amorphous InGaZnO4 of low density (5.53 g/cm³), O atom (bonded to 1 In, 1 Ga and 2 Zn; 2.99 Å from the defect) at interstitial H (charge -1; as a hydroxyl; nearest metals Zn at 2.5 Å, Zn at 2.5 Å, Zn at 2.7 Å, Zn at 3.2 Å and Zn at 3.6 Å) | DFT (r2SCAN) (remark: not checked against measurements; a learned potential made the glass; it may ionize in a larger cell; metals trap two of the electrons, and in HSE06 such forms are almost never as stable as charge +1; includes a lasting rearrangement of the glass; without the cell's charged background, about 0.2 eV higher per unit of positive charge; with the core hole its sign may differ) | initial-state O 1s core-level binding energy shift relative to the O average in the defect-free film: 0.40 eV | O 1s binding energy shift without final-state effects, relative to the same atom in the absence of the defect: 0.00 eV